La2PtGa (P21/m), (010) surface, 10.8 Å film by SG4 -> near-Fermi-level density of states (DOS, window half-width ≈ 0.2 eV) 0.987 states/eV per atom
Ba1 Fe2 H6, thin film exposing the (10-11) face, about 9 Å thick (on the ordered crystal's own axes), with Cl for the outermost H by DFT-PBEsol (remark: doubtful: the cells may differ in a second way, such as a distortion that only some of them made, so their differences needn't come from the stated change) -> geometric thickness (center to center of the outermost atoms) 9.990 Å
NbRuNiAl (I-4m2), neutral Al-on-Ni antisite, 32-atom cell by DFT-r2SCAN -> near-Fermi-level density of states (DOS, window half-width ≈ 0.4 eV) 0.581 states/eV per atom
In1 Na3 O8 P2 (C2/m), O-site Se (site 3 of 3), 1 in 24 by DFT-PBEsol -> substitution energy 4.03 eV
H4 In4 K1 Rb3 Sb4 (R3m) by DFT-HSE06 -> cell volume per atom 30.5 Å³ per atom
Bi1 Rh1 S2 (R-3m), Rh-site Mn, 14.3% Mn by DFT-r2SCAN -> near-Fermi-level density of states (DOS, window half-width ≈ 0.4 eV) 0.224 states/eV per atom, degree of spin polarisation around E_F 32.67 %, cell spin magnetic moment 3.715 μB, maximum spin magnetic moment on a single atom 3.675 μB
Hf2 S8 Ta1 Zr1 (P2/m), neutral S-site vacancy (site 3 of 4), 24-atom cell, from the pure elements by rev-vdW-DF2 (remark: doubtful: it includes the strain energy of another functional's geometry) -> ΔE_f 4.38 eV
WMoAl2N4 (P3m1), (11-20) surface, 6.0 Å film by DFT-PBEsol -> surface energy σ 1.76 J m-2
I4 Mn1 (P-1), Mn-site Re, 1 in 6 by rVV10 (remark: doubtful: the moment doesn't fit the electron count, so bands are partly filled on this k-mesh) -> cell spin magnetic moment 18.2 μB, maximum spin magnetic moment on a single atom 3.298 μB
Mo1 Nb1 S5 Se1 Ta1 (P1) by HSE06+D3(BJ) -> formation energy -1.14 eV per atom
Y2RuF2 (I4/mmm), (100) surface, 7.0 Å film by BEEF-vdW (remark: doubtful) -> E_vac − E_F 3.59 eV
Fe1 Ta2 V1 (P4/mmm) by MGGAC (remark: doubtful) -> net magnetization 0.02 Bohr magnetons per atom
Rh2Sn (Pnma), (110) surface, 8.4 Å film by DFT-r2SCAN -> surface energy σ 1.75 J m-2
Ga1 In1 N3 Sc1 (C2), neutral In-site vacancy (site 1 of 2), 36-atom cell by DFT (LDA) (remark: doubtful: the moment doesn't fit the electron count, so bands are partly filled on this k-mesh) -> computed maximum bandgap in the neighbourhood of the Fermi energy 1.813 eV, computed highest occupied to lowest unoccupied eigenvalue gap 0.000 eV
Co4 Fe1 Ni1 (P3m1) by DFT-PBEsol -> near-Fermi-level density of states (DOS, window half-width ≈ 0.2 eV) 1.080 states/eV per atom, degree of spin polarisation around E_F -52.50 %, Hill shear modulus 86.06 GPa, modulus of elasticity (Hill average) 228.0 GPa, c11 351.9 GPa, c12 194.3 GPa
ScTe (scandium monotelluride) (P6_3/mmc), Sc-site Sn, 6.25% Sn by r2SCAN+SOC -> near-Fermi-level density of states (DOS, window half-width ≈ 0.4 eV) 0.641 states/eV per atom
Mn1 Rh4 Ti5 (P4/mmm), (110) face, 4.2 Å film by PET-OMat-S (machine-learned potential) -> surface energy σ 1.89 J m-2
La2Ni3GaGe4 (P-4m2), neutral Ge-on-Ni antisite (4-fold site), 30-atom cell, from the pure elements by PET-OMat-S (machine-learned potential) -> ΔE_f 0.78 eV
Ca2 La2 Ru1 (P2/m), Ru-site Ir, 1 in 6 by DFT-HSE06 -> near-Fermi-level density of states (DOS, window half-width ≈ 0.4 eV) 0.750 states/eV per atom
ZrNiAl (P-62m), (10-10) surface, 11.8 Å film by DFT-PBEsol -> near-Fermi-level density of states (DOS, window half-width ≈ 0.2 eV) 0.696 states/eV per atom
Au4 Cu1 Ga1 (Cmmm), (010) face, 5.4 Å film by vdW-DF3-opt2 -> E_vac − E_F 5.03 eV
Cd5 S1 Te4 (R3m), (11-20) face, 6.8 Å film by DFT-PBEsol -> electron affinity (EA) 3.87 eV
Ba1 Pd1 Rh1 Sb2 (P4/nmm), (100) face, 4.7 Å film by PBEsol+DMFT -> highest long-lived on-site d-electron moment in the paramagnetic (PM) phase 0.063 μB, largest equal-time local magnetic moment of any d shell 1.166 μB, effective mass enhancement 1.054
Sn2Ge3SiN8 (Imm2), C substituting for Ge (4-fold site), 1 in 6 by DFT-r2SCAN (remark: doubtful: two programs disagree under PBEsol) -> cell length c 8.525 Å, ⟨d⟩ from the doped site to its 4 NNs 1.899 Å, volume change per atom 1.058 %